DFT results

Formula & Symmetry & Method & Result \\
\hline
triclinic Na8(O2)(PO4)2 & P-1 & DFT-HSE06 & calculated least direct gap 4.80 eV \\
Na2NiO2 & Cmc21 & DFT-r2SCAN & net moment 0.0 μB per atom \\
MoSe2: monolayer MoSe2 with 1 Mo, 1 Ti and 1 H added, structure 855ca0 & - & DFT-r2SCAN & energy from the start -0.73 eV \\
monoclinic Tl3SbO3 & P2_1/c & r2SCAN+rVV10 & energy of formation -1.0 eV per atom \\